Calculated properties

Task: estimate the r²SCAN result for Na2Ti4O9 (C2/m).
Answer: n(Ti 3d) per atom summed over filled states 2.0, mean energy of the filled titanium 3d states measured from the valence band edge -2.68 eV, n(O 2p) per atom summed over filled states 4.9 and mean energy of the filled oxygen 2p states measured from the valence band edge -1.93 eV